the gas-phase dissociative ionization e⁻ + IrF2(OH) → IrF(OH) + F⁺ + 2 e⁻
functional: B2GP-PLYP-D3(BJ)//ωB97X-D3(BJ)
remark: not checked against measurements
thermochemical threshold energy at 0 K: 20.76 eV

a free-standing (101) film of 8 cation layers cut from polar orthorhombic (Pca21) ZrO2, polar axis c, with 2 × (O replaced by 2 F) on each face per 37 Å² cell
functional: r²SCAN+rVV10
remark: the same calculation in HSE06 missed its lab check; it may have no barrier to the lower form; only metastable; the k-mesh can miss a band edge
ionisation energy (from the bulk band edge, polarization's positive face): 7.79 eV
ionisation energy (from the bulk band edge, polarization's negative face): 10.25 eV

amorphous indium gallium oxide with an atomic In:Ga ratio of 3:1, O atom (neighbours Ga at 1.86 Å (which has 4 O), In at 2.13 Å (5 O), In at 2.21 Å (5 O); 2.43 Å from the defect) at an O vacancy (charge +2; the missing O was bonded to 3 In and 1 Ga; nearest metals In at 2.2 Å, Ga at 2.3 Å, In at 2.3 Å, In at 2.8 Å and Ga at 3.1 Å)
functional: r2SCAN meta-GGA
remark: such values missed their lab check; a learned potential made the glass; the sign means little, as η is near 1
quadrupole coupling C_Q of ¹⁷O: -4.55 MHz
field-gradient asymmetry η: 0.97

C on a Si site at the Σ5 (210)[001] symmetric tilt grain boundary of CaF2-type NiSi$_2$, one solute per 1.30 nm² of boundary area
functional: r2SCAN meta-GGA
remark: not checked against measurements; the cut leaves faces that lie above the crystal's plain ones
Rice-Wang change in the work of separation per solute atom (negative if embrittling) (solute at its most stable site on either fracture surface): 0.18 eV
change in the work of separation per area (solute at its most stable site on either fracture surface): 0.02 J/m²
free-surface segregation energy from a substitutional site in bulk NiSi2 (negative if bound) (solute at its most stable site on either fracture surface): -2.13 eV

a Si dangling bond (backed by two Si and one Ge) near the interface of HfO2/SiO2 on Si0.5Ge0.5(001) strained to Si, 0.5 Å into the Si0.5Ge0.5 from interface 1, the upper (001) face of Si0.5Ge0.5 against SiO2, total charge 0, reaction: Si• + H2 → Si-H + H
functional: HSE06 hybrid DFT
remark: one path at one site in one model; the bonds that change differ from those named; the released atom ends up bonded, not free; this method missed its lab check
forward barrier: 1.44 eV
reverse barrier: 1.22 eV
reaction energy (final less initial state): 0.21 eV

a-InGaZnO (In:Ga:Zn = 1:2:1) with one O atom replaced by N, O site originally coordinated by two Ga (1.82, 1.90 Å) and one In (2.20 Å), Fermi level at the CBM, referenced to ½N$_2$ and ½O$_2$
functional: HSE06 hybrid DFT
remark: a learned potential made the glass; not checked against measurements, and a related check on crystals missed; one site in one model
formation energy (charge +1): 5.70 eV
formation energy (charge -1): 3.67 eV

gas-phase reaction ZrH4 → ZrH3 + H
functional: r²SCAN-D4//PBE0-D3(BJ)
remark: not checked against measurements
bond dissociation enthalpy at 298 K: 295.1 kJ/mol

gaseous BiPh, name: phenylbismuth
functional: ωB97M-V//ωB97X-D3(BJ)
Bi 6p share of the extra electron's orbital in the relaxed anion: 97 %
root-mean-square radius of the extra electron's orbital in the relaxed anion: 2.0 Å

W native oxide, modeled as a-WO$_3$ with 4.1 OH/nm², reaction O-H* + HfCl4 → O-HfCl3* + HCl, surface cell area 1.46 nm², p = 10 Pa
functional: transition-state theory on optB88-vdW//r²SCAN+rVV10
remark: r2SCAN+rVV10 missed its lab check on sticking probabilities; one patch of a glass that a learned potential made
Arrhenius activation energy of the reaction from the adsorbed state (250 °C): 0.33 eV
log10 of the rate constant of the reaction from the adsorbed state in s⁻¹ (250 °C): 9.5
log10 of the reverse rate constant in s⁻¹ (250 °C): 10.8
log10 of the reaction probability per collision (250 °C): 0.0

the gas-phase dissociative electron attachment e⁻ + SiH3(NHtBu) → SiH3⁻ + NHtBu
functional: ωB97M-V//ωB97X-D3(BJ)
remark: not checked against measurements
thermochemical threshold energy at 0 K: 2.70 eV

graphene-supported single Sn adatom
functional: transition-state theory on r²SCAN+rVV10
remark: this method missed its lab check on barriers; only a scale, as the barrier is under 3 kT
rate per path of hopping in the easiest direction (25 °C): 2.4e+11 s⁻¹
rate per path of hopping in the easiest direction (100 °C): 2.7e+11 s⁻¹
rate per path of hopping in the easiest direction (250 °C): 3e+11 s⁻¹
rate per path of hopping in the easiest direction (400 °C): 3.2e+11 s⁻¹

amorphous Ta$_2$O$_5$ with 4.7 OH/nm², reaction [C5H7O2]* + MoCl5 → Cl* + [C5H7O2]MoCl4* at a full inhibitor layer of acetylacetone (enol) (bound by Hacac + OH* → C5H7O2* + H2O; 3.1 per nm²), less one molecule per cell,, lateral cell area: 1.27 nm²
functional: r²SCAN+rVV10
remark: not checked against measurements; one patch of a glass that a learned potential made; the slab has a lower form
transition-state energy (relative to the separated reactants): -0.03 eV
activation barrier (from the adsorbed state): 1.40 eV